Calculated properties

C12H12Ag2CoN8 (space group P-421c) was studied in r2SCAN+rVV10, where its average Ag Bader charge equals 0.51 e, its average Co Bader charge equals 1.27 e, its average C Bader charge equals 0.60 e, its average N Bader charge equals -1.33 e and its average H Bader charge equals 0.10 e.

Within r2SCAN+U+rVV10 shifted to the HSE06 gap, Cl6K2MnSn (space group P-1) is found to have an E_onset (direct absorption, α = 1/μm) of 3.92 eV, a theoretical optical absorption onset relative to Eg of 0.19 eV, an E_onset (direct absorption, α = 10/μm) of 4.20 eV, a coefficient of direct absorption for 589 nm light of 0.00 per μm and an ideal solar cell efficiency for a 0.5 μm thick absorber with direct absorption only of 0.1 %.

SrCuAs2 (space group Cmcm) was studied in r2SCAN, where its average Sr Bader charge equals 1.43 e, its average Cu Bader charge equals 0.08 e and its average As Bader charge equals -0.76 e.

AlLa3Sn (space group C2/m) was studied in r2SCAN, where its electron occupation of the 5s subshell per tin atom equals 1.4, its barycentre of the filled part of the Sn 5s band referenced to the Fermi energy equals -6.89 eV, its electron occupation of the 5p subshell per tin atom equals 2.9 and its barycentre of the filled part of the Sn 5p band referenced to the Fermi energy equals -1.53 eV.

anti-K2NiF4-type As2Ba4O was studied in GW (G0W0 from r2SCAN), where its theoretical bandgap equals 1.62 eV.

Ag2Mg2Pd3 (space group R-3m) was studied in r2SCAN, where its width of the hyperbolic frequency range equals 0.00 eV and its average interband dielectric loss factor ε″ over the 800–2500 nm band equals 30.

Within r2SCAN, AsGe3La2Rh4 (space group P-4m2) is found to have an electron occupation of the 5d subshell per lanthanum atom of 2.1, a barycentre of the filled part of the La 5d band referenced to the Fermi energy of -2.79 eV, an electron occupation of the 4f subshell per lanthanum atom of 0.2, a barycentre of the filled part of the La 4f band referenced to the Fermi energy of -1.93 eV, an electron occupation of the 4d subshell per rhodium atom of 8.3 and a barycentre of the filled part of the Rh 4d band referenced to the Fermi energy of -2.84 eV.

KNi2(SeO4)2(OH)·H2O (space group Cm) was studied in r2SCAN+U, where its energy separation to the next valence band of the same spin equals 0.09 eV.

Within r2SCAN+rVV10, Tl3CrNp2Te6 (space group C2/m) is found to have a N(EF) with SOC of 0.16 per eV per atom.

Within r2SCAN, Ca4Cu4Si3 (space group Cmcm) is found to have a R(450 nm) of 48 %, a R(550 nm) of 55 %, a R(633 nm) of 54 % and a R(650 nm) of 53 %.

Ca2HfO4 (space group Pbam) was studied in r2SCAN, where its B/G ratio equals 1.80, its longitudinal wave velocity equals 6.38 km s⁻¹, its transverse sound velocity equals 3.60 km s⁻¹, its average sound velocity equals 4.01 km s⁻¹, its ΘD equals 506 K and its minimal lattice thermal conductivity (k_min) equals 1.4 W m⁻¹ K⁻¹.

Within r2SCAN+U+rVV10 shifted to the HSE06 gap, K2VCl4F (space group P4/mmm) is found to have an ordinary refractive index at 589 nm of 1.71 and a c-axis refractive index at 589 nm of 1.60.